anatase titanium dioxide (I4$_{1}$/amd), Mg-H pair (Mg$_\text{Ti}$–H$_\text{i}$), charge 0, spin 1/2, about Cs symmetry, nucleus: Ti with 6 O at 1.84 to 2.06 Å, 2.06 Å from the atom with the most spin, the lower in isotropic coupling's size of 2 such / DD-PBE0 on HSE06 geometries (remark: this charge is never the stable one) / ⁴⁷Ti isotropic hyperfine coupling constant: 3.06 MHz / dipolar hyperfine constant T for ⁴⁷Ti (A∥ = a$_{iso}$ + 2T): -0.18 MHz / quadrupole coupling constant eQV_zz/h for titanium-47: 16.4 MHz / Voronoi spin population of the atom: -0.023 electrons